Calculated properties

Compound & Symmetry & System & Functional & Remark & Ionization potential [eV] \\
\hline
ferrous tantalate(010) & C2/m, #12 & 7.5 Å thick layer & GGA-PBEsol & - & 3.63 \\
Ba$_{2}$Ti$_{3}$Se$_{8}$(110) & C2/m, #12 & 6.6 Å thick layer & sX-LDA & - & 5.13 \\
CsAuC$_{2}$(110) & P4/mmm, #123 & 16.7 Å thick layer & HSEsol & - & 5.19 \\
HgTeCl & P$\bar{1}$, #2 & freestanding sheet, 2-layer-thick film & rVV10 & - & 5.56 \\
Sc$_{2}$BiSbO$_{8}$(010) & Cmmm, #65 & 3.5 Å thick layer & r²SCAN & - & 6.77 \\
Mo3RbSe3(0001) surface & P63/m & 8.9 Å film & HSE & - & 4.72 \\
Y2CN2O2 & P-3m1 & (11-20) surface, 5.5 Å film & r²SCAN & - & 4.52 \\
chalcopyrite GaAlAs2 & I-42d & (110) surface, 6.0 Å film & HSE & - & 5.64 \\
MgLu$_{2}$TiO$_{6}$(11$\bar{2}$0) & R$\bar{3}$, #148 & 10.9 Å thick layer & r2SCAN+rVV10 & - & 6.39 \\
barium zinc oxide(100) & Pna2$_{1}$, #33 & 12.6 Å thick layer & HSE12 & - & 3.82 \\
Ge$_{2}$Sb$_{2}$SeTe$_{4}$(010) & Cm, #8 & 8.9 Å thick layer & HSE & - & 4.98 \\
calcium pyrotantalate(110) & C2/m, #12 & 16.3 Å thick layer & r²SCAN & - & 6.85 \\
MgZn$_{2}$O$_{3}$(110) & C222$_{1}$, #20 & 12.9 Å thick layer & PBEsol+D3(BJ) & - & 6.11 \\
InSbSeTe$_{2}$ & R$\bar{3}$m, #166 & freestanding sheet, 2-layer-thick film & r2SCAN+rVV10 & - & 4.92 \\
Hf$_{2}$ZrTiSe$_{8}$ & C2/m, #12 & freestanding sheet, 2-layer-thick film & rev-vdW-DF2 & - & 5.62 \\
FrZnBi(11$\bar{2}$0) & P$\bar{6}$m2, #187 & 9.4 Å thick layer & HSE & - & 3.64 \\
CuAlSTe(010) & Cc, #9 & 7.9 Å thick layer & HSE03 & - & 5.70 \\
SnPt$_{3}$S$_{2}$Se$_{6}$ & - & freestanding sheet & BEEF-vdW & doubtful & 5.91 \\
ordered Hg$_{0.75}$Zn$_{0.25}$Te(11$\bar{2}$0) & R3m, #160 & 9.1 Å thick layer & HSE & - & 5.46 \\
InGaAl3Sb5(11-20) surface & R3m, no. 160 & 4.4 Å film & GGA-PBEsol & - & 5.02 \\
zinc metagermanate(001) & Pnma, #62 & 7.5 Å thick layer & r²SCAN & - & 7.31 \\
HgPb$_{2}$Br$_{4}$(110) & C2/m, #12 & 12.7 Å thick layer & HSEsol & - & 6.33 \\
SnTeS4 & C2/m & sheet, 5 layers & LDA & doubtful: the cell may not be fully relaxed & 6.00 \\
AlY4Cl5(010) surface & C2/m & 3.7 Å film & r²SCAN & - & 3.02 \\